CoNi4Al3 [Cmmm] was studied in SOGGA11 (remark: doubtful: it includes the strain energy of another functional's geometry), where its formation energy per atom equals -0.44 eV/atom.

A neutral Rh vacancy in MgRh2Ga4 [P42/mnm] (28-atom cell) was studied in DFT (r2SCAN), where its N(E) within ~0.4 eV of E<sub>F</sub> equals 0.352 states/eV per atom.

The (11-20) surface of PdNiF2 [R-3m] (7.1 Å film) was studied in DFT (PBEsol), where its total magnetic moment per atom equals 0.37 μB per atom.

Within DFT (r2SCAN), Ba<sub>Mg</sub> in Mg1 O4 Se1 [Pnma, #62] (1 in 8) (remark: doubtful: the cell isn't fully relaxed) is found to have a substitutional energy of 0.34 eV.

Within DFT (PBEsol), lithium vanadium fluoride (Li<sub>2</sub>VF<sub>6</sub>) [P4<sub>2</sub>/mnm, #136] is found to have a largest single-site spin moment (m<sub>max</sub>) of 0.811 Bohr magnetons.

A neutral K vacancy (3-fold site) in K2PbSnAs2 [P3m1] (24-atom cell) was studied in DFT (LDA) (remark: doubtful), where its total spin magnetic moment of the cell equals 0.000 Bohr magnetons and its largest single-site spin moment (m<sub>max</sub>) equals 0.000 Bohr magnetons.

Within DFT (r2SCAN), intermetallic BaIr<sub>2</sub>Sn<sub>2</sub> [P4/nmm, #129] is found to have a N(E) within ~0.2 eV of E<sub>F</sub> of 0.550 states/eV per atom.

A (1 0 0)-oriented surface of intermetallic Co<sub>3</sub>PdNi<sub>3</sub> [I4mm, #107] (5.0 Å film) was studied in DFT (PBEsol), where its vacuum work function equals 4.89 eV.

Cu<sub>Ta</sub> in double perovskite Sr<sub>2</sub>AlTaO<sub>6</sub> [Fm-3m, #225] (14.3% Cu) was studied in hybrid DFT (HSE06), where its a-axis lattice constant equals 7.757 Å, its average distance from the dopant site to its 6 nearest neighbors equals 1.883 Å and its ΔV<sub>atom</sub>/V<sub>atom</sub> equals -0.862 %.

A (11-20)-oriented surface of indium bismuth selenide (InBiSe<sub>2</sub>) [R3m, #160] (4.2 Å film) was studied in HLE17, where its calculated bandgap equals 2.01 eV.

B20 MnSi [P2<sub>1</sub>3, #198] was studied in hybrid DFT (HSE06), where its calculated bandgap equals 0.00 eV. As measured, it has a band gap of 0 eV (a metal, no gap).

Bi<sub>Sb</sub> in Al5 As3 N1 Sb1 [P1, #1] (1 in 4) was studied in DFT (PBEsol), where its substitutional energy equals 0.60 eV.

AuPO4 [I-4] was studied in vdW-DF3-opt2, where its volume equals 12.5 Å³ per atom.

Within HISS, intermetallic CoNiCu<sub>2</sub> [P-6m2, #187] is found to have a calculated bandgap of 0.00 eV.

Hf<sub>Zr</sub> in As2 Nb1 Si2 Zr1 [P4mm, #99] (1 in 4) was studied in DFT (r2SCAN), where its a-axis lattice constant equals 3.549 Å, its c lattice constant equals 8.127 Å, its average distance from the dopant site to its 9 nearest neighbors equals 2.778 Å and its ΔV<sub>atom</sub>/V<sub>atom</sub> equals -0.323 %.

Au<sub>Pt</sub> (site 2 of 2) in intermetallic RhPt<sub>4</sub>Pd<sub>7</sub> [P-3m1, #164] (8.33% Au) was studied in DFT (r2SCAN) (remark: doubtful: differences from other cells or methods may come from unequal k-meshes, smearings or other settings), where its c lattice constant equals 27.19 Å.

intermetallic YHfCo<sub>4</sub> [F-43m, #216] was studied in PBEsol+DMFT, where its max. long-lived d moment (PM state) equals 0.321 Bohr magnetons and its max. d-shell μ<sub>inst</sub> equals 1.498 Bohr magnetons.

Within HISS, intermetallic NbW<sub>2</sub>Mo [Immm, #71] is found to have a volume of 16.1 Å³ per atom.

Within DFT (r2SCAN), a (11-20)-oriented surface of PbSb2O6-type MnSb<sub>2</sub>O<sub>6</sub> (7.8 Å film) is found to have a γ<sub>surf</sub> of 1.49 J/m^2.

A (1 1 0)-oriented surface of intermetallic Nb<sub>5</sub>Pd<sub>4</sub>Au [P4/mmm, #123] (3.9 Å film) was studied in DFT (LDA), where its calculated bandgap equals 0.00 eV.

Within DFT (r2SCAN), 1T-PtSe2 [P-3m1] is found to have a N(E) within ~0.4 eV of E<sub>F</sub> of 0.211 states/eV per atom.

Co substituting for Mn in B2 NiMn [Pm-3m] (1 in 16) was studied in r2SCAN+rVV10, where its N(E) within ~0.4 eV of E<sub>F</sub> equals 0.533 states/eV per atom, its spin polarization near the Fermi level equals -41.47 %, its total spin magnetic moment of the cell equals 73.66 Bohr magnetons and its largest single-site spin moment (m<sub>max</sub>) equals 3.819 Bohr magnetons.

A (10-10)-oriented surface of intermetallic IrCo [P-3m1, #164] (6.9 Å film) was studied in DFT (r2SCAN), where its vacuum work function equals 5.10 eV.

A (0 1 0)-oriented surface of Hf3 In2 Pd1 Pt2 Zn1 [Amm2, #38] (12.9 Å film) was studied in DFT (PBEsol), where its γ<sub>surf</sub> equals 1.87 J/m^2.

intermetallic FeCo<sub>3</sub>Ni<sub>3</sub> [P6<sub>3</sub>/m, #176] was studied in DFT (r2SCAN), where its N(E) within ~0.4 eV of E<sub>F</sub> equals 0.666 states/eV per atom, its spin polarization near the Fermi level equals -58.04 % and its largest single-site spin moment (m<sub>max</sub>) equals 2.993 Bohr magnetons.

A 2D slab of ordered SnS<sub>0.5</sub>Se<sub>1.5</sub> [Cm, #8] (1 layer) was studied in HSE06+D3, where its calculated bandgap equals 1.63 eV.

Neutral Vac<sub>Pt</sub> (11-fold site) in intermetallic LaPt<sub>6</sub>Ga<sub>4</sub> [P-6m2, #187] (33-atom cell) was studied in DFT (r2SCAN), where its average outward movement of the atoms coordinating the defect site equals -0.052 Å and its maximum atomic displacement in the host lattice equals 0.283 Å.

A (001) film of TiNiCu2 (about 10 Å thick ({001} on the underlying tetragonal axes)) was studied in SOGGA, where its vacuum work function equals 4.74 eV.

The (001) surface of Ta2WO6 [P42/mnm] (16.9 Å film) was studied in v2-sregTM, where its N(E) within ~0.2 eV of E<sub>F</sub> equals 0.335 states/eV per atom.

Within DFT (r2SCAN), neutral C<sub>B</sub> (next to 2 B and 1 C) in B2 C1 Lu1 [Pbam, #55] (32-atom cell) is found to have an average outward movement of the atoms coordinating the defect site of -0.069 Å and a maximum atomic displacement in the host lattice of 0.075 Å.

Neutral As<sub>i</sub> in As2 Hf3 Sb2 Zr1 [P3m1, #156] (32-atom cell) was studied in DFT (r2SCAN), where its N(E) within ~0.4 eV of E<sub>F</sub> equals 0.369 states/eV per atom.

Within DFT (LDA), a 2D slab of titanium manganese telluride (Ti<sub>2</sub>MnTe<sub>6</sub>) is found to have a vacuum work function of 4.91 eV.